First-principles data

When MnRh4CuGa2 (space group P4/mmm) is calculated with r2SCAN meta-GGA, the C11 is 343 GPa, the C12 is 104 GPa, the C13 is 172 GPa, the C33 is 279 GPa, the C44 is 119 GPa and the C66 is 52.7 GPa.
When Y2Cu3Ga5 (space group P-4m2) is calculated with r2SCAN meta-GGA, the C11 is 170 GPa, the C12 is 45.4 GPa, the C13 is 74.0 GPa, the C33 is 159 GPa, the C44 is 40.3 GPa and the C66 is 42.6 GPa.
We ran r2SCAN meta-GGA on Cr2GeVS6 (space group R3) and found that its C15 is -7.1 GPa.
When WNiPt2 (space group I4/mmm) is calculated with r2SCAN meta-GGA, the C11 is 394 GPa, the C12 is 261 GPa, the C13 is 241 GPa, the C33 is 432 GPa, the C44 is 161 GPa and the C66 is 188 GPa.
When SnBr4 (space group P21/c) is calculated with r²SCAN+rVV10, the C44 is 5.5 GPa, the C55 is 6.3 GPa, the C66 is 5.2 GPa, the C15 is 0.9 GPa, the C25 is -0.6 GPa and the C35 is 1.1 GPa.
When VO2F (space group Pnma) is calculated with r²SCAN+rVV10, the C11 is 46.0 GPa, the C12 is 34.6 GPa, the C13 is 11.8 GPa, the C22 is 208 GPa, the C23 is 21.0 GPa and the C33 is 40.9 GPa.
When Ti8C2N3 (space group C2/m) is calculated with r2SCAN meta-GGA, the C46 is -13.9 GPa.
When ReH7C2O5 (space group P-1) is calculated with r²SCAN+rVV10, the C44 is 13.4 GPa, the C55 is 8.5 GPa, the C66 is 9.4 GPa, the C14 is -0.7 GPa, the C15 is -4.7 GPa and the C16 is 0.1 GPa.
We ran r2SCAN meta-GGA on CaPd4P2 (space group Cmmm) and found that its C11 is 195 GPa, its C12 is 121 GPa, its C13 is 71.5 GPa, its C22 is 207 GPa, its C23 is 123 GPa and its C33 is 191 GPa.
We ran r2SCAN meta-GGA on La2Pt4CuAl3 (space group P-4m2) (remark: elastically unstable) and found that its C11 is 145 GPa, its C12 is 87.4 GPa, its C13 is 116 GPa, its C33 is 164 GPa, its C44 is 45.0 GPa and its C66 is -13.3 GPa.
We ran r2SCAN meta-GGA on Sc3NiRu2 (space group Cmmm) and found that its C44 is 52.7 GPa, its C55 is 54.3 GPa and its C66 is 79.0 GPa.
When Mg2TiTaN4 (space group P2/m) is calculated with r2SCAN meta-GGA, the C46 is -12.2 GPa.
When RhIr3ZnB3 (space group Pmmm) is calculated with r2SCAN meta-GGA, the C11 is 548 GPa, the C12 is 143 GPa, the C13 is 168 GPa, the C22 is 485 GPa, the C23 is 187 GPa and the C33 is 360 GPa.
When AgO (space group I41/a) is calculated with r2SCAN meta-GGA, the C11 is 110 GPa, the C12 is 81.5 GPa, the C13 is 67.1 GPa, the C33 is 97.4 GPa, the C44 is 36.0 GPa and the C66 is 16.8 GPa.
We ran r2SCAN meta-GGA on ordered Hf0.875Zr0.125O2 (space group P1) and found that its C24 is -0.2 GPa, its C25 is -1.7 GPa, its C26 is 2.1 GPa, its C34 is -0.4 GPa, its C35 is 0.3 GPa and its C36 is 18.2 GPa.
We ran r2SCAN meta-GGA on BaAuSn2Ge (space group I4mm) and found that its C11 is 94.9 GPa, its C12 is 44.1 GPa, its C13 is 41.5 GPa, its C33 is 96.8 GPa, its C44 is 36.8 GPa and its C66 is 26.9 GPa.